Calculated properties

## ScInAl in P-6m2, hexagonal
r²SCAN results
interband imaginary permittivity ε″ at 3 eV: 19
interband imaginary permittivity ε″ at 5 eV: 7.6

## Ag4SbS4 in Cmcm, orthorhombic
r²SCAN results
principal EFG component V_zz at the Sb site: -5.56 ×10²¹ V/m²
asymmetry parameter of the electric field gradient at Sb: 0.86
magnitude of e²qQ/h at the Sb site: 73.0 MHz
highest zero-field quadrupole resonance frequency of the Sb nuclei: 19.8 MHz

## CaScCo4 in F-43m, cubic
r²SCAN results
L* (CIELAB colour): 83
colour parameter a*: 1
CIELAB b*: 5
metric chroma C*_ab: 5

## Ca8Pt2Ge in Cm, monoclinic
r²SCAN results
electronic density of states at the Fermi level N(E_F): 0.48 per eV per atom

## AgCuSe in Cm, monoclinic
r²SCAN+rVV10 results
energy above the convex hull: 64 meV per atom
crystal binding energy relative to isolated atoms: 3.41 eV per atom
crystallographic density D_x: 6.90 g/cm³
measured: AgCuSe (eucairite): density 7.7 g/cm³

## KAmGeS4 in P21
HSE06 results
calculated min. direct gap: 2.02 eV

## ZrV4B2 in Cmmm, orthorhombic
r²SCAN results
⟨ε_2^inter⟩ (800–2500 nm): 51

## Sc6Pd5In in Immm, orthorhombic
r²SCAN results
electronic density of states at the Fermi level N(E_F): 0.64 per eV per atom

## NbAuZn2 in P4/mmm
r²SCAN results
nearest-neighbour Au–Zn distance: 2.74 Å
nearest-neighbour Nb–Zn distance: 2.83 Å

## C6H8N10O10 in P-1, triclinic
r²SCAN+rVV10 results
calculated min. direct gap: 2.56 eV

## Mg3Ag3Al2 in Immm, orthorhombic
r²SCAN results
principal EFG component V_zz at the Al site: -1.04 ×10²¹ V/m²
asymmetry parameter of the electric field gradient at Al: 0.40
magnitude of e²qQ/h at the Al site: 3.68 MHz
highest zero-field quadrupole resonance frequency of the Al nuclei: 1.07 MHz

## RuGe2 in C2/m, monoclinic
r²SCAN results
occupation n_4d per Ru atom: 7.4
DOS-weighted average of E − E_F over occupied Ru 4d states: -3.16 eV
occupation n_4s per Ge atom: 1.4
DOS-weighted average of E − E_F over occupied Ge 4s states: -8.97 eV
occupation n_4p per Ge atom: 2.5
DOS-weighted average of E − E_F over occupied Ge 4p states: -4.34 eV